Calculated properties

Crystal; Space group; Case; Method; Remark; Result
CaZn3O4; #166; -; DFT (PBEsol); -; cell volume per atom 10.5 Å³ per atom
In2CS; #122; -; PET-OMat-S+D3(BJ) (machine-learned potential); -; enthalpy of formation 0.11 eV atom⁻¹
IrCoZnGa; #216; -; DFT (PBEsol); -; bulk modulus B0 218 GPa
MgAu2Sn; #225; -; HISS+SOC; -; wavenumber of the lowest-lying optical phonon at the Brillouin zone centre (negative if imaginary) 54.63 cm⁻¹
Mg2Ga; #129; on the lattice of Mg2Si; r2SCAN meta-GGA; -; "near-Fermi-level density of states (DOS, window half-width ≈ 0.2 eV) 0.342 states/eV per atom; ħω_p (directional average) 6.249 eV; ωp (basal plane) 6.880 eV; bare c-axis plasma frequency ωp,c 4.739 eV; orientation-averaged ρλ product 12.30 10⁻¹⁶ Ω m²; in-plane ρ0 × λ (⊥ c) 10.58 10⁻¹⁶ Ω m²"
HP-LaPdSn; -; -; DFT (PBEsol); -; near-Fermi-level density of states (DOS, window half-width ≈ 0.2 eV) 0.296 states/eV per atom
KBaSb; #194; -; HSE06 hybrid DFT; -; cell volume per atom 39.5 Å³ per atom
Pd8Ag; #139; -; r2SCAN meta-GGA; -; calculated VBM–CBM gap 0.00 eV
ScLiO2; R-3m; -; DFT (PBEsol); doubtful; mh* (harmonic average over directions) 1.120 m₀
V4Se3S5; Cm; -; PBEsol+DMFT; -; calculated VBM–CBM gap 0.00 eV
Ti4IrAu; P4/mmm; -; HSE06 hybrid DFT; -; "elastic constant C33 201.5 GPa; elastic constant C44 121.3 GPa; Hill-averaged Poisson ratio 0.280; speed of sound (longitudinal, polycrystalline) 5.393 km/s; transverse sound velocity vt of the polycrystalline aggregate 2.980 km/s; Debye characteristic temperature from elastic data 391.8 K"
KYLuF7; #38; -; r²SCAN+D3(BJ); -; calculated VBM–CBM gap 6.70 eV